Simulation summary

* Zr3NiCu2Al3 (P-62m): EAM (force field) stiffness matrix element C44 51.39 GPa, Voigt-Reuss-Hill Poisson ratio ν_VRH 0.380, polycrystalline longitudinal sound velocity 5.158 km s⁻¹, transverse acoustic velocity vT in polycrystalline form 2.272 km s⁻¹, Debye characteristic temperature from elastic data 300.2 K
* Ba3AlO4F (I4/mcm): SevenNet-0+D3(BJ) (machine-learned potential) stiffness matrix element C44 33.94 GPa, Voigt-Reuss-Hill Poisson ratio ν_VRH 0.319, polycrystalline longitudinal sound velocity 4.736 km s⁻¹, transverse acoustic velocity vT in polycrystalline form 2.444 km s⁻¹, Debye characteristic temperature from elastic data 317.0 K